Simulation summary

SCAN gives GeSiC2 in R3m (+1.6% biaxial strain in the (0001) plane) a harmonic average of the effective mass of holes over crystal directions of 0.362 m₀, an E_strain of 8.559 meV/atom and a mean in-plane normal stress in the tension-positive convention of 7.750 GPa.

DFT-LDA predicts that AsBaMg₂Sb in C2/m, No. 12 has a harmonic average of the effective mass of holes over crystal directions of 0.248 m₀ and a mixing energy relative to BaMg₂Sb₂ and BaMg₂As₂ in the P-3m1 structure of 13.83 meV/atom.